Computed values

At the rev-vdW-DF2 level, CH2CHCCH(a) → CHCHCCH(a) + H(a) on the Ru(10-15) facet shows a dTS(C-H), breaking bond of 1.60 angstrom, an imaginary frequency of the transition state (magnitude, rigid slab) of 846 1/cm, a net QTAIM charge on the adsorbate in the transition state of -0.90 e and a zero-point energy correction to the forward activation energy of -0.16 eV.